Calculated properties

amorphous In-Zn oxide (In:Zn = 1:1), H atom (neighbours In at 1.83 Å (which has 4 O), In at 2.13 Å (5 O); nearest O at 2.83 and 2.86 Å) at an O vacancy holding one H (charge 0; as H on metal; the missing O was bonded to 3 In; nearest metals In at 2.0 Å, In at 2.3 Å, Zn at 2.8 Å, In at 2.8 Å and Zn at 3.2 Å) / LAK on r2SCAN geometries (remark: a learned potential made the glass; it may ionize in a larger cell; this form is never the stable one in HSE06) / l = 0 component of the spin population in the atom's PAW augmentation sphere: 0.008 electrons
Mo3Si in No. 223, added Au atom, having taken the site of one Si, which it pushed off / r²SCAN / QTAIM atomic charge q(Au): -1.32 e / local magnetic moment on Au: 0 μ_B / Ω_rel: 26.1 Å³ / d_min(Au-Si): 2.38 Å / d_min(Au-Mo): 2.74 Å
amorphous oxide of In and Ga in the atomic ratio 1:2, Ga atom (bonded to 4 O; to 5 O without the defect; 1.86 Å from the defect) at an O vacancy with one H 4.3 Å away (charge +1; as H on metal; the missing O was bonded to 1 In and 2 Ga; the metals nearest to the vacant site are Ga at 1.9 Å, In at 2.0 Å, Ga at 2.3 Å, In at 2.9 Å and Ga at 3.5 Å) / r²SCAN (remark: such values missed their lab check; a learned potential made the glass) / nuclear quadrupole coupling constant C_Q of ⁷¹Ga: 33.7 MHz / ηQ: 0.61
wurtzite GaN in P63mc, F on N's site next to Ge on Ga's site, net spin 1 μB at charge +2 and 0 μB at charge +1 / DD-r2SCAN (remark: one charge is never the lowest (negative U); the pair isn't bound at some charges; such barriers missed their lab check, and real ones can be far lower) / Marcus barrier for conduction-band electron capture by the +2 charge state: 0.23 eV / Eb,p (classical, CC diagram, q = +1 before capture): 0.14 eV / Marcus hole-capture barrier, q = +1: 0.11 eV
the reaction CH3CH2OH* → CH2CH2OH* + H* on Mo(110) precovered with 1.8 CH2CHCHCH2 per nm², 1.12 nm² cell / rev-vdW-DF2 (remark: this method missed its lab check on clean surfaces' barriers; the layer has a lower arrangement that the search missed; any barrier to entering the layer is left out) / TS energy vs. gas-phase reactant: -0.05 eV
borophosphosilicate glass (Si28B6P4O75, B:P:Si = 3:2:14), reaction B-O + HBr → B-Br + H-O of one molecule with one B-O bond, at one 1.35 Å bond picked as typical, with the attacked B bonded to 3 O, and the leaving O to 1 B and 1 Si at an angle of 142° to the bond, with the molecule beside it, before it reacts / r2SCAN+rVV10 (remark: the glass is a bond-switching model) / net Bader charge of the boron atom under attack: 2.44 e / q_Bader(leaving O): -1.62 e / q_Bader(Br of the molecule): -0.20 e / Bader charge q(H) of the transferred atom: 0.21 e
thermal ALD of Ru on Ru(10-11) using Ru(dmbd)(CO)3 and O3, doses: 10 Pa for 2 s then 100 Pa for 10 s, with 5 s purges, dmbd: 2,3-dimethylbutadiene / a mean-field microkinetic model on rev-vdW-DF2 (worse than guessing on published processes) (remark: this model missed its lab check; the precursor already loosens a ligand as it lands; the model has no sink for the precursor's carbon, so any that stays limits growth; saturation is unsure, as dense layers rebuild the surface; no growth of Ru, with solid RuO2 favoured; that may be false, as this functional puts deposition too far uphill) / net per-cycle Ru growth at 100 °C: 0.00 atoms/nm² / net per-cycle Ru growth at 200 °C: 0.00 atoms/nm²
Cl replacing Si at the Σ5 (310) symmetric tilt boundary about [001] in fluorite-structured CoSi2, substituting for Si 0.2 Å from the boundary plane, one solute atom per 0.89 nm² / r²SCAN (remark: not checked against measurements) / E_seg relative to a substitutional site in bulk CoSi2 (negative if bound): -0.71 eV
the aqueous cleavage of the Si-H bond of Si(SiH3)2(OH)-H (a cluster model of silicon) by water (helped by NH3), 3 further explicit waters, etchant at 1 mol/L, associative path / PBE0-D3(BJ)/SMD//B3LYP-D4 (remark: this method missed its lab check) / reactant-complex free energy at 25 °C, referenced to the free reactants: 8.4 kJ/mol / ΔG_TS1 referenced to the separate reactants (Si–O bond making and H transfer, T = 25 °C): 44.9 kJ/mol / Gibbs free energy of the first intermediate (adduct) relative to the separated reactants at 25 °C: 42.6 kJ/mol / Gibbs free energy change at 25 °C from the separated reactants to the second intermediate, with the bond broken and a new group bonded to the central atom: 53.0 kJ/mol / product-complex free energy at 25 °C, referenced to the free reactants: -48.5 kJ/mol
monoclinic HfO2 in P21/c, interstitial W, net spin 1 μB at charge -1 and 0 μB at charge -2 / DD-r2SCAN / double acceptor level (-/2-) above Ev: 5.67 eV / double acceptor level (-/2-) below Ec: 0.91 eV
BiSbTe3 in No. 10, Cu substitutional on Bi, an ordered alloy / DD-RSH-CAM / d_min(Cu–Te), q = -2: 2.60 Å / Cu off-site displacement, q = -2: 1.11 Å
non-crystalline In–Ga–Zn oxide with [In]:[Ga]:[Zn] = 3:2:1, In atom (bonded to 5 O; 3.75 Å from the defect) at an O vacancy holding two H (charge +2; as one H on metal and a hydroxyl; the missing O was bonded to 3 In and 1 Ga; nearest metals In at 2.1 Å, In at 2.2 Å, Ga at 2.4 Å, In at 2.4 Å and Ga at 3.7 Å) / HSE06 on r2SCAN geometries (remark: such values missed their lab check, which had only other elements; a learned potential made the glass) / ¹¹⁵In NQCC (C_Q): 241 MHz
α-quartz SiO2 in P3221, Ge on Si's site next to interstitial H, net spin 0 μB at charge +1 and 1 μB at charge 0 / DD-r2SCAN (remark: it has rearranged away from the named sites; one charge is never the lowest (negative U); such values missed their lab check) / photon energy of vertical emission on electron capture at charge +1, if radiative: 0.96 eV / vertical photoionization energy for electron emission from charge state 0: 7.40 eV / vertical PL energy, valence band hole captured by the defect at q = 0: 3.18 eV / E_opt (vertical), hole photoionization to the valence band from charge +1: 9.62 eV
wurtzite ZnO(10-10) fluorinated to 11.9 F/nm², F atom (in C5HF6O2; bonded to C; one of 6 alike) of reacted hexafluoroacetylacetone (enol) (split into C5HF6O2 (on Zn) and H (on O)), coverage 0.75 per nm² / PBEsol ΔSCF on r2SCAN+rVV10 geometries (remark: not checked against measurements; the surface is metastable, as it has a lower form; other products may be lower) / F 1s binding energy shift with respect to F bonded to C in Hhfac vapor, average of 6 like atoms: -0.65 eV
an extra Ag atom in amorphous Al2O3, charge -1, Fermi level at mid-gap, mean over cells' lowest sites / PBEsol on r2SCAN geometries (remark: not checked against measurements; a learned potential made the glass; the glass settled further in some cells) / heat of solution relative to bulk Ag: 3.41 eV / solution energy referenced to the isolated Ag atom: 0.32 eV
O interstitial in amorphous InGaZnO4 (cooling rate 270 K/ps), charge -2, as an oxide ion, with O bonded to Ga at 2.03 Å, Zn at 2.04 Å, In at 2.12 Å, In at 2.14 Å / r²SCAN (remark: a learned potential made the glass) / highest harmonic vibrational frequency of the defect atoms (host fixed): 566 1/cm / q_Bader of that O: -1.30 e
initially clean Al(100) with 12.6 F atoms added per nm², recoil ejection of AlF from the surface, kick along the outward normal to the group AlF as a whole with ligands that it shared with its neighbours, which has 5 Al-F, 2 Al-Al and 1 F-Al bonds to the surface and whose Al lies 1.16 Å below the highest atom, 1.27 nm² cell at 0 K, one trajectory after a recoil of 13.35 eV / r2SCAN molecular dynamics / mag. moment on the AlF (atomic spheres, 7.27 fs): 0.00 μ_B / mag. moment on the AlF (atomic spheres, 15.98 fs): 0.00 μ_B / mag. moment on the AlF (atomic spheres, 24.77 fs): 0.00 μ_B / mag. moment on the AlF (atomic spheres, 36.08 fs): 0.00 μ_B / mag. moment on the AlF (atomic spheres, 47.72 fs): 0.25 μ_B / mag. moment on the AlF (atomic spheres, 59.19 fs): 0.32 μ_B
AsGaIn≡As• centre near the interface of Al2O3 on As-terminated In0.5Ga0.5As(001), 1.4 Å into the In0.5Ga0.5As from interface 2, the lower As-terminated (001) face of In0.5Ga0.5As against Al2O3, total charge 0, reaction: As-H + H2O → As-OH + H2 / HSE06 (remark: one path at one site in one model; an end point may not be fully relaxed; may include a change elsewhere in the stack; not checked against measurements) / final-state energy EFS measured from the neutral passivated site and gas-phase H2O at infinite separation: 0.79 eV
ZB GaN containing 16.7% lithium and 16.7% niobium (cation basis), stress-free, one quasi-random Ga32Li8Nb8N48 cell / LDA (remark: not checked against measurements) / a lattice parameter: 4.518 Å
amorphous In-Ga-Zn oxide (In:Ga:Zn = 10:1:1), O atom (bonded to 3 In and 1 Zn; 3.63 Å from the defect) at an O vacancy holding two H (charge +2; as one H on metal and a hydroxyl; the missing O was bonded to 2 In and 1 Ga; nearest metals Ga at 1.8 Å, In at 2.0 Å, In at 2.3 Å, In at 3.2 Å and In at 3.5 Å) / HSE06 on r2SCAN geometries (remark: such values missed their lab check; a learned potential made the glass) / electric quadrupole coupling constant C_Q of the O-17 nucleus: -4.43 MHz
non-crystalline In–Ga–Zn oxide with [In]:[Ga]:[Zn] = 3:1:1, O atom (bonded to 2 In and 1 Ga at 1.87 to 2.13 Å), defect-free, quenched sample 7 / r2SCAN with semicore states (remark: such values missed their lab check; a learned potential made the glass) / electric quadrupole coupling constant C_Q of the O-17 nucleus: 3.96 MHz
Ti2N in No. 136, P bound to the N vacancy, P next to 6 Ti, including the vacancy's formation, P taken from P2 gas, removed N referred to the pure element / r²SCAN (remark: not checked against measurements) / dissolution energy neglecting zero-point vibrations: 2.21 eV / ZPE-corrected solution energy: 2.26 eV
ordered GeSe0.75S0.25 in No. 2, N substitutional on Se, an ordered alloy, on the 2i site with 3 Ge neighbours at a mean 2.56 Å, with the pure elements as reservoirs / HSE06 (remark: a lower state may be missing; not checked against measurements) / ΔHf (EF = E_VBM + Eg/2): 1.57 eV / favored charge state for the Fermi level at the gap center: -1 e / defect formation energy of the 0 charge state for EF at the valence band edge: 2.19 eV / defect formation energy of the -1 charge state for EF at the valence band edge: 2.30 eV
diffusion of the pair of substitutional Ti and a vacancy on Si sites along the coincidence interface of tetragonal MoSi2(110) with Ti-terminated TiN(111), matched at 4:9 surface cells, rotated by 0.1°, TiN strained by 0.9% and 0.6% / PBEsol (remark: the same calculation in r2SCAN missed its lab check; an idealized interface) / point-defect segregation energy from bulk MoSi2 (negative if exothermic): -0.81 eV
amorphous Ga2O3, O atom (bonded to 3 Ga; 2.92 Å from the defect) at an O vacancy with one H 2.1 Å away (charge -1; as H on metal; the missing O was bonded to 3 Ga; the metals nearest to the vacant site are Ga at 1.4 Å, Ga at 1.6 Å, Ga at 2.2 Å, Ga at 3.2 Å and Ga at 3.6 Å) / LAK on r2SCAN geometries (remark: such values missed their lab check; a learned potential made the glass; metals trap two of the electrons) / electric quadrupole coupling constant C_Q of the O-17 nucleus: 5.92 MHz
N-vacancy defect near the interface between SiO2 and GaN(1-100), 1.7 Å into the GaN from interface 1, at a site bonded to 4 Ga / HISS (remark: one site in one model; the defect moves or rebonds away from this site; includes a wider rearrangement of the stack; the same calculation in HSE06 missed its lab check) / (+1/-1) charge transition level above the VBM of GaN: 3.99 eV
GeH3-H with its Ge-H bond oxidized by H2O2 and F⁻ in aqueous solution, 3 further explicit waters, etchant at 1 mol/L, its parts already together, one-step oxidation / DLPNO-CCSD(T)/CBS//B3LYP-D4 plus ωB97M-V/SMD solvation (remark: this method missed its lab check) / reactant-complex free energy at 25 °C, referenced to the free reactants: 19.5 kJ/mol / TS free energy vs. isolated reactants (Ge-O and H-O made, Ge-H and O-O broken, with H transfer) at 25 °C: 165.0 kJ/mol / product-complex free energy at 25 °C, referenced to the free reactants: -345.6 kJ/mol
V_O near the SiO2/Si(001) interface, model 3, 0.1 Å into the amorphous SiO2 from interface 1, total charge 0, reaction: Si-Si + H2O → Si-OH + H-Si / HSE06 (remark: one path at one site in one model; not checked against measurements) / Ea,fwd: 1.73 eV / ETS − EFS: 2.42 eV / EFS − EIS: -0.68 eV
MnCl2 (10-14), reaction MnI2* → Mn vacancy + MnI2(g) at a top Mn atom (originally bonded to 5 Cl), 1.58 nm² cell / RPBE//r2SCAN+rVV10 (remark: not checked against measurements) / E_des of the etch product: 0.78 eV
antipolar orthorhombic (Pbca) ZrO2 doped with 12.5 cat.% Ga, charge-compensated by oxygen vacancies on 3.12% of the O sites, clamped to the polar phase's (111) plane at +2% biaxial strain, in its own lowest orientation, one quasi-random Zr28Ga4O62 cell / HSE06 on r2SCAN+rVV10 geometries (remark: not checked against measurements) / calculated electronic band gap (counting any defect levels): 5.27 eV
OH⁻-mediated Ti–O bond scission in the TiO2 model cluster Ti(OH)2F-OTi(OH)3 in water, 3 further explicit waters, etchant at 1 mol/L, hydrolysis / ωB97M-V/SMD//B3LYP-D4 (remark: this method missed its lab check; the metal has fewer neighbors than in many solids, so may react far more easily than its film; the metal may hold too few waters; ωB97M-V's barriers on metals are below measured ones; forms with a further bridge, which can be much lower, were left out) / Gibbs free energy barrier at 25 °C (largest rise from the reactants or any preceding minimum): 35.9 kJ/mol / per-bond log10 TST rate (rate in s⁻¹) for 1 M etchant at T = 25 °C: 6.5
Mg adatom on free-standing monolayer 2H-MoSe2 / HSE06 (remark: not checked against measurements) / formation energy in the 0 charge state from hcp Mg: 1.38 eV